Al10NbW (P312, #149), aluminum-site cadmium (site 2 of 5), 1 in every 40 substituted
functional: PET-OMat-S (machine-learned potential)
substitutional energy: 1.4 eV

CoNPdSr2 (P4/mmm, #123), strontium-site hafnium, 1 in every 12 substituted
functional: r2SCAN+rVV10+SOC
remark: doubtful: it includes the strain energy of another functional's geometry
substitutional energy: -0.5 eV

AlZn3 (I4/mmm, #139), aluminum-site indium, 1 in every 8 substituted
functional: GGA-PBEsol
substitutional energy: 0.4 eV

TiAuAl (F-43m), Sc substituting for Ti, 1 in 8
functional: HSE
remark: doubtful: it includes the strain energy of another functional's geometry
substitutional energy: -0.3 eV

Ca5S8Y3 (R-3m, #166), calcium-site lead (site 1 of 3), 1 in every 10 substituted
functional: r2SCAN+SOC
substitutional energy: 4.4 eV

OZn (P3m1, #156), zinc-site gallium (site 6 of 6), 1 in every 18 substituted
functional: r²SCAN
substitutional energy: 0.0 eV

La3Ir7Pt2 (C2/m), Hf substituting for La (16-fold site), 1 in 9
functional: mBEEF
remark: doubtful: it includes the strain energy of another functional's geometry
substitutional energy: 0.0 eV

CaGeLi2 (Fm-3m, #225), lithium-site cadmium, 1 in every 32 substituted
functional: vdW-DF-cx
remark: doubtful: it includes the strain energy of another functional's geometry
substitutional energy: 1.0 eV

YPt4GaAl2 (R-3m), Si substituting for Ga, 1 in 4
functional: HSE
remark: doubtful
substitutional energy: 0.1 eV

CaInNSr (Cmcm, #63), calcium-site magnesium, 1 in every 8 substituted
functional: SevenNet-l3i5 (machine-learned potential)
substitutional energy: 0.4 eV

MgIrP (Pnma), Zn substituting for Mg, 1 in 8
functional: GGA-PBEsol
substitutional energy: 1.3 eV

I3K2Rb (Immm, #71), potassium-site barium, 1 in every 10 substituted
functional: r²SCAN
remark: doubtful
substitutional energy: 1.0 eV

CaCu2Si (P6_3/mmc, #194), copper-site zinc, 1 in every 16 substituted
functional: optB88-vdW
remark: doubtful: it includes the strain energy of another functional's geometry
substitutional energy: 0.1 eV

CaO4Ti2 (Cmcm, #63), titanium-site rhenium, 1 in every 12 substituted
functional: GGA-PBEsol
substitutional energy: 5.3 eV

C5CrMo3W (Amm2, #38), chromium-site copper, 1 in every 5 substituted
functional: GGA-PBEsol
substitutional energy: 3.7 eV

Al6Ru (Cmcm, #63), ruthenium-site magnesium, 1 in every 4 substituted
functional: SOGGA11
remark: doubtful: it includes the strain energy of another functional's geometry
substitutional energy: 3.9 eV

AsBrHg3S4 (P6_3mc, #186), mercury-site bismuth, 1 in every 12 substituted
functional: PBEsol+D3(BJ)
remark: doubtful: it includes the strain energy of another functional's geometry
substitutional energy: 0.9 eV

trigonal CTi2 (R-3m, #166), carbon-site phosphorus, 1 in every 12 substituted
functional: r²SCAN
substitutional energy: 0.7 eV

ordered InTe0.25S0.75 (Pm, #6), tellurium-site bismuth, 1 in every 4 substituted
functional: PET-OMAD-S (machine-learned potential)
remark: doubtful: it relaxed to a cell whose proportions differ from the given one's by over 8%
substitutional energy: 1.3 eV

AlNb2V3 (R-3m, #166), vanadium-site hafnium, 1 in every 12 substituted
functional: r2SCAN+SOC
remark: doubtful: it includes the strain energy of another functional's geometry
substitutional energy: 0.9 eV

NbO5Se (P1, #1), niobium-site bismuth (6-fold site), 1 in every 4 substituted
functional: r²SCAN
substitutional energy: 7.5 eV

Bi2CaLi2Na2 (R-3m, #166), bismuth-site silicon, 1 in every 8 substituted
functional: rev-vdW-DF2
remark: doubtful: it includes the strain energy of another functional's geometry
substitutional energy: 1.8 eV

VPt3 (Pm-3m), Mn substituting for Pt, 1 in 24
functional: PET-OMat-S (machine-learned potential)
substitutional energy: -0.3 eV

As2Co4Hf (P4_2/mnm, #136), arsenic-site gallium, 1 in every 8 substituted
functional: MACE-MPA-0 (machine-learned potential)
substitutional energy: 0.5 eV